DFT results

Formula  Symmetry  System  Method  Remark  Result
Ba3 In4 O9  R32, rhombohedral  hole carriers  r2SCAN + spin-orbit coupling  -  600 K Seebeck coefficient when doped to 1e+18 carriers per cubic centimeter 808 uV/K; 600 K Seebeck coefficient when doped to 1e+19 carriers per cubic centimeter 610 uV/K; 600 K Seebeck coefficient when doped to 1e+20 carriers per cubic centimeter 411 uV/K; 600 K Seebeck coefficient when doped to 1e+21 carriers per cubic centimeter 211 uV/K
Cu1 In3 Sb2 Te2  P-4m2, tetragonal  hole carriers  r2SCAN + spin-orbit coupling  The undoped crystal's own electrons and holes change the coefficient by 10 μV/K or more up to 10¹⁹ per cm³ at 300 K, up to 10¹⁹ at 600 K and up to 10²⁰ at 900 K, and the second set's often at heavier doping and lower temperature too. Those values, of which some even have their sign reversed, hang on the gap, and on giving electrons and holes the same relaxation time. r2SCAN usually makes a gap too narrow  600 K Seebeck coefficient when doped to 1e+18 carriers per cubic centimeter -60 uV/K; 600 K Seebeck coefficient when doped to 1e+19 carriers per cubic centimeter 127 uV/K; 600 K Seebeck coefficient when doped to 1e+20 carriers per cubic centimeter 155 uV/K; 600 K Seebeck coefficient when doped to 1e+21 carriers per cubic centimeter 49 uV/K
Cd1 Cu2 Se4 Si1  Pmn21, orthorhombic  electron transport  r2SCAN + spin-orbit coupling  The undoped crystal's own electrons and holes change the coefficient by 10 μV/K or more up to 10¹⁸ per cm³ at 900 K, and the second set's often at heavier doping and lower temperature too. Those values hang on the gap, and on giving electrons and holes the same relaxation time. r2SCAN usually makes a gap too narrow. HSE06 gives these bands a gap of 1.53 eV  600 K Seebeck coefficient when doped to 1e+18 carriers per cubic centimeter -321 uV/K; 600 K Seebeck coefficient when doped to 1e+19 carriers per cubic centimeter -146 uV/K; 600 K Seebeck coefficient when doped to 1e+20 carriers per cubic centimeter -49 uV/K
CaPdSeO6  P312  electrons  r2SCAN + spin-orbit coupling  -  600 K Seebeck coefficient when doped to 1e+18 carriers per cubic centimeter -802 uV/K; 600 K Seebeck coefficient when doped to 1e+19 carriers per cubic centimeter -603 uV/K; 600 K Seebeck coefficient when doped to 1e+20 carriers per cubic centimeter -405 uV/K; 600 K Seebeck coefficient when doped to 1e+21 carriers per cubic centimeter -210 uV/K
YInO3  P63cm  holes  r2SCAN + spin-orbit coupling  -  600 K Seebeck coefficient when doped to 1e+18 carriers per cubic centimeter 805 uV/K; 600 K Seebeck coefficient when doped to 1e+19 carriers per cubic centimeter 607 uV/K; 600 K Seebeck coefficient when doped to 1e+20 carriers per cubic centimeter 409 uV/K; 600 K Seebeck coefficient when doped to 1e+21 carriers per cubic centimeter 211 uV/K
F7 Rb3 Ti1  P4/mbm, tetragonal  electron transport  r2SCAN + spin-orbit coupling  The electrons are so heavy that they may hop rather than move in bands, which the calculation assumes  600 K Seebeck coefficient when doped to 1e+18 carriers per cubic centimeter -886 uV/K; 600 K Seebeck coefficient when doped to 1e+19 carriers per cubic centimeter -687 uV/K; 600 K Seebeck coefficient when doped to 1e+20 carriers per cubic centimeter -489 uV/K; 600 K Seebeck coefficient when doped to 1e+21 carriers per cubic centimeter -289 uV/K
CuSc5S8  F-43m  holes  r2SCAN + spin-orbit coupling  The undoped crystal's own electrons and holes change the coefficient by 10 μV/K or more up to 10¹⁸ per cm³ at 900 K, and the second set's often at heavier doping and lower temperature too. Those values hang on the gap, and on giving electrons and holes the same relaxation time. r2SCAN usually makes a gap too narrow. HSE06 gives these bands a gap of 2.09 eV  600 K Seebeck coefficient when doped to 1e+18 carriers per cubic centimeter 782 uV/K; 600 K Seebeck coefficient when doped to 1e+19 carriers per cubic centimeter 584 uV/K; 600 K Seebeck coefficient when doped to 1e+20 carriers per cubic centimeter 386 uV/K; 600 K Seebeck coefficient when doped to 1e+21 carriers per cubic centimeter 190 uV/K
vlodavetsite (Ca2Al(SO4)2ClF2·4H2O)  -  electron transport  r2SCAN + spin-orbit coupling  -  600 K Seebeck coefficient when doped to 1e+18 carriers per cubic centimeter -498 uV/K; 600 K Seebeck coefficient when doped to 1e+19 carriers per cubic centimeter -302 uV/K; 600 K Seebeck coefficient when doped to 1e+20 carriers per cubic centimeter -127 uV/K